1. cesium gallium fluoride (Cs3GaF6) (R-3, rhombohedral), (11-20) face, 6.7 Å thin film: r²SCAN VBM depth below vacuum 6.85 eV
2. Hf-Nb-Fe compound Hf5NbFe4 (P4/mmm, tetragonal), (101) face, 6.1 Å thin film: r²SCAN (remark: doubtful: it includes the strain energy of another functional's geometry) surface energy γ 2.78 J m-2